First-principles data

At the DFT-PBE level, the (100) surface plane of MnP-type MoAs in No. 62 (12.1 Å thick film) shows a specific surface energy of 2.00 J/m².